Mg3TaIr4 (P4/mmm)
functional: PBEsol
N(E) within ~0.4 eV of E_F: 0.253 states/eV per atom

Ba2In2AsP (Pmn21)
functional: PBEsol
N(E) within ~0.4 eV of E_F: 0.219 states/eV per atom
BaInP–BaInAs mixing energy (Pnma endmembers as reference): 1.985 meV atom⁻¹

Ba4Pd8As4BiSb3 (Amm2)
functional: PBEsol
remark: doubtful: it relaxed to a cell whose proportions differ from the given one's by over 8%
N(E) within ~0.4 eV of E_F: 0.432 states/eV per atom
BaPd2AsSb–BaPd2AsBi mixing energy (I4/mmm endmembers as reference): 0.308 meV atom⁻¹

ZrCo4Au (F-43m), platinum-for-cobalt substitution (Pt_Co), 1 of 16 replaced
functional: HSE06
N(E) within ~0.4 eV of E_F: 0.318 states/eV per atom
degree of spin polarisation around E_F: -6.94 %
total magnetization of the cell: 27.75 μB
largest local spin magnetic moment μ_spin: 2.192 μB

HfTi3As2P2 (P3m1)
functional: r²SCAN-L
N(E) within ~0.4 eV of E_F: 0.413 states/eV per atom

magnesium silicide (Pnma), silver-for-magnesium substitution (Ag_Mg) (12-fold site), 1 of 16 replaced
functional: HSE06
N(E) within ~0.4 eV of E_F: 0.191 states/eV per atom

HfZrVS6 (R3)
functional: vdW-DF-C09
N(E) within ~0.4 eV of E_F: 0.432 states/eV per atom
degree of spin polarisation around E_F: 82.46 %
largest local spin magnetic moment μ_spin: 1.020 μB

Ga5Al3N6P2 (Cm), boron-for-aluminum substitution (B_Al) (site 3 of 3), 1 of 6 replaced
functional: BEEF-vdW
N(E) within ~0.4 eV of E_F: 0.036 states/eV per atom

WFePd6 (P4/mmm), neutral tungsten vacancy (V_W), 32 atoms per supercell
functional: vdW-DF2
N(E) within ~0.4 eV of E_F: 0.881 states/eV per atom
degree of spin polarisation around E_F: -39.25 %
total magnetization of the cell: 16.97 μB
largest local spin magnetic moment μ_spin: 3.211 μB

SnSbAs2 (R3m)
functional: r²SCAN+rVV10
remark: doubtful: the average over energy may be far from the value at the Fermi level itself, and can even change the other way
N(E) within ~0.4 eV of E_F: 0.394 states/eV per atom

LaFeGe2 (P21/m)
functional: PBEsol
N(E) within ~0.4 eV of E_F: 0.605 states/eV per atom

NiCu5Al4 (P3m1), In substituting for Al (site 2 of 4), 25% In
functional: LDA
N(E) within ~0.4 eV of E_F: 0.524 states/eV per atom